Computed values

Crystal & Space group & System & Theory & Nearest-neighbor Ta-N distance (charge state 0) [Å] & Distance of the Ta atom from the lattice site, charge 0 [Å] & Nearest-neighbor Ta-N distance (charge state -1) [Å] & Distance of the Ta atom from the lattice site, charge -1 [Å] \\
\hline
ScAl$_{7}$N$_{8}$ & Cm & Ta$_\text{Sc}$, alloy with an ordered atomic arrangement & r²SCAN & 2.04 & 0.26 & 1.94 & 0.30 \\